Simulation summary

hexagonal GaN, Mn_Ga–In_Ga, charge +2, spin 1, about C1 symmetry, nucleus: Ga with 4 N at 1.92 to 2.04 Å, 3.24 Å from the atom with the most spin, mean of 2 alike by r2SCAN on HSE06 geometries (remark: the isotropic part lacks core polarization; in a test radical the isotropic part was over 25% off the all-electron value) → ⁶⁹Ga isotropic hyperfine coupling 27.0 MHz, anisotropic part (A∥ − a_iso)/2 of the ⁶⁹Ga hyperfine interaction 2.20 MHz